First-principles data

| Formula | Space group | System | observed | Theory | Result |
|---|---|---|---|---|---|
| silicon monotelluride (SiTe) | No. 36 | temperature: 300 | - | r2SCAN+rVV10 | lattice thermal conductivity κ_L in the c direction at 300 K from the phonon BTE with the r2SCAN functional 13.91 W/(m K) |
| TiGeO₄ | No. 113 | temperature: 300 | - | r²SCAN | lattice thermal conductivity κ_L in the c direction at 300 K from the phonon BTE with the r2SCAN functional 7.84 W/(m K) |
| Ti(CO3)2 | Pa-3 | temperature: 300 | - | r²SCAN | lattice thermal conductivity κ_L in the c direction at 300 K from the phonon BTE with the r2SCAN functional 1.40 W/(m K) |
| chalcopyrite zinc tin diarsenide | - | temperature: 300 | thermal conductivity = 15 W/(m K) (chalcopyrite, 300 K) | r²SCAN | lattice thermal conductivity κ_L in the c direction at 300 K from the phonon BTE with the r2SCAN functional 18.09 W/(m K) |
| ditin trioxide (Sn₂O₃) | No. 14 | temperature: 300 | - | r2SCAN+rVV10 | lattice thermal conductivity κ_L in the c direction at 300 K from the phonon BTE with the r2SCAN functional 13.66 W/(m K) |
| chalcopyrite CuAlS2 | I-42d | - | - | r²SCAN | lattice thermal conductivity κ_L in the c direction at 300 K from the phonon BTE with the r2SCAN functional 6.90 W/(m K) |
| GaBe₂CuTe₄ | No. 82 | temperature: 300 | - | r²SCAN | lattice thermal conductivity κ_L in the c direction at 300 K from the phonon BTE with the r2SCAN functional 16.93 W/(m K) |
| GeSiTe3 | R-3 | temperature: 300 | - | r2SCAN+rVV10 | lattice thermal conductivity κ_L in the c direction at 300 K from the phonon BTE with the r2SCAN functional 0.44 W/(m K) |
| MgCu₂SiSe₂S₂ | No. 5 | - | - | r²SCAN | lattice thermal conductivity κ_L in the c direction at 300 K from the phonon BTE with the r2SCAN functional 4.81 W/(m K) |
| orthorhombic calcium titanium trioxide | No. 62 | temperature: 300 | thermal conductivity = 4.7 W/(m K) (298 K) | r²SCAN | lattice thermal conductivity κ_L in the c direction at 300 K from the phonon BTE with the r2SCAN functional 3.20 W/(m K) |
| cadmium(II) telluride (CdTe) | - | temperature: 300 | thermal conductivity = 6.2 W/(m K) | r2SCAN+rVV10 | lattice thermal conductivity κ_L in the c direction at 300 K from the phonon BTE with the r2SCAN functional 5.41 W/(m K); gain in phonon thermal conductivity at 300 K on removing isotope scattering (r2SCAN with a dispersion correction) 2.27 % |
| InSc₃S₆ | No. 146 | - | - | r²SCAN | lattice thermal conductivity κ_L in the c direction at 300 K from the phonon BTE with the r2SCAN functional 3.13 W/(m K) |
| SnBeAg₂Te₄ | No. 82 | temperature: 300 | - | r²SCAN | lattice thermal conductivity κ_L in the c direction at 300 K from the phonon BTE with the r2SCAN functional 1.68 W/(m K) |
| InNa₃O₃ | No. 14 | temperature: 300 | - | r²SCAN | lattice thermal conductivity κ_L in the c direction at 300 K from the phonon BTE with the r2SCAN functional 1.80 W/(m K) |
| SnCa₃F₂ | No. 62 | temperature: 300 | - | r²SCAN | lattice thermal conductivity κ_L in the c direction at 300 K from the phonon BTE with the r2SCAN functional 3.16 W/(m K) |
| ZrY₂O₅ | No. 12 | temperature: 300 | - | r²SCAN | lattice thermal conductivity κ_L in the c direction at 300 K from the phonon BTE with the r2SCAN functional 2.79 W/(m K) |